Crystal	Space group	Case	Functional	Remark	Result
barium niobium tin oxide (Ba2NbSnO6)	I4/m, no. 87	-	TPSS	-	average DOS within approximately ±0.2 eV of the Fermi level 0.185 states/eV per atom
tin cadmium selenide (SnCd2Se3)	I4/mmm, no. 139	+2.4% biaxial strain parallel to (100)	PBE	-	average DOS within approximately ±0.2 eV of the Fermi level 0.191 states/eV per atom; E(ε) − E(0) 7.754 meV atom⁻¹; mean biaxial stress (tension positive) 2.058 GPa
germanium carbide	Imm2, no. 44	-	r²SCAN+rVV10	doubtful	average DOS within approximately ±0.2 eV of the Fermi level 0.293 states/eV per atom
Ni4MgGe	P-6m2	-	LDA	-	average DOS within approximately ±0.2 eV of the Fermi level 0.619 states/eV per atom
TiPd2Ag intermetallic	Fm-3m, no. 225	-	optB88-vdW	-	average DOS within approximately ±0.2 eV of the Fermi level 0.962 states/eV per atom; average Fermi velocity 3.590 10⁵ m/s
WRu intermetallic	P4/mmm, no. 123	-	LDA	-	average DOS within approximately ±0.2 eV of the Fermi level 0.934 states/eV per atom; average Fermi velocity 6.403 10⁵ m/s
GeHfCSn	P3m1, no. 156	-	PBEsol	-	average DOS within approximately ±0.2 eV of the Fermi level 0.492 states/eV per atom; average Fermi velocity 3.651 10⁵ m/s
zirconium tantalum nitride (ZrTa2N3)	P-3m1, no. 164	-	optB88-vdW	-	average DOS within approximately ±0.2 eV of the Fermi level 0.373 states/eV per atom
CoSb2S4	-	two-dimensional structure	PBE	-	average DOS within approximately ±0.2 eV of the Fermi level 0.393 states/eV per atom; maximum site-projected spin moment 0.910 μ_B
Zr2V2WRe intermetallic	C2/m, no. 12	-	WC	-	average DOS within approximately ±0.2 eV of the Fermi level 0.806 states/eV per atom
ordered Ti2In0.5Al0.5O	P-6m2, no. 187	+1.6% (10-10) biaxial strain, out-of-plane dimension fixed	optB88-vdW	-	average DOS within approximately ±0.2 eV of the Fermi level 0.703 states/eV per atom
TeSe	P4/mmm, no. 123	-1.5% uniaxial deformation along [110]	LDA (VWN)	-	average DOS within approximately ±0.2 eV of the Fermi level 0.527 states/eV per atom; average Fermi velocity 14.24 10⁵ m/s
MnNi6Al intermetallic	P4/mmm, no. 123	-	PBE	-	average DOS within approximately ±0.2 eV of the Fermi level 0.895 states/eV per atom; spin polarisation of the electronic states near the Fermi level -31.97 %; maximum site-projected spin moment 3.186 μ_B
ordered MnSe0.5Te0.5	P3m1, no. 156	in the unit cell of Zn2SeTe	PBE	doubtful	average DOS within approximately ±0.2 eV of the Fermi level 0.532 states/eV per atom; spin polarisation of the electronic states near the Fermi level -50.76 %
TaMoSe4	Cm	+2% biaxial strain in the (100) plane	r²SCAN+rVV10	-	average DOS within approximately ±0.2 eV of the Fermi level 0.479 states/eV per atom
TaMoS2Se2	P3m1, no. 156	-0.75% biaxial strain parallel to (0001)	LDA	-	average DOS within approximately ±0.2 eV of the Fermi level 0.428 states/eV per atom
hafnium titanium molybdenum nitride (HfTiMoN3)	P3m1, no. 156	-4.5% (11-20) biaxial strain, out-of-plane dimension fixed	PBEsol	-	average DOS within approximately ±0.2 eV of the Fermi level 0.429 states/eV per atom; mean biaxial stress (tension positive) -40.24 GPa
Ti3V2CN4	R-3m, no. 166	+2.4% uniaxial deformation along [11-20]	r²SCAN	-	average DOS within approximately ±0.2 eV of the Fermi level 0.482 states/eV per atom
Ti2CdPb intermetallic	Pmmm, no. 47	-0.75% biaxial strain parallel to (001)	r²SCAN+rVV10	-	average DOS within approximately ±0.2 eV of the Fermi level 0.705 states/eV per atom; average Fermi velocity 3.405 10⁵ m/s; E(ε) − E(0) 1.365 meV atom⁻¹; mean biaxial stress (tension positive) -1.454 GPa
V2HfCN2	I4/mmm	-	WC	-	average DOS within approximately ±0.2 eV of the Fermi level 0.713 states/eV per atom
ordered Hf1.5Ti0.5AlC	P3m1, no. 156	-0.75% biaxial strain parallel to (10-10)	vdW-DF-C09	-	average DOS within approximately ±0.2 eV of the Fermi level 0.321 states/eV per atom
PdAgCuIn intermetallic	P3m1, no. 156	-	LAK	-	average DOS within approximately ±0.2 eV of the Fermi level 0.332 states/eV per atom
Li3Cr2Zn3 intermetallic	P4mm, no. 99	+1.5% biaxial strain parallel to (001)	PBEsol	-	average DOS within approximately ±0.2 eV of the Fermi level 0.515 states/eV per atom; spin polarisation of the electronic states near the Fermi level -12.35 %; maximum site-projected spin moment 3.409 μ_B
MnFeCoNi intermetallic	P4mm, no. 99	in the unit cell of MnFePdNi	PBE	-	average DOS within approximately ±0.2 eV of the Fermi level 1.018 states/eV per atom; average Fermi velocity 2.631 10⁵ m/s; spin polarisation of the electronic states near the Fermi level -57.76 %; maximum site-projected spin moment 3.424 μ_B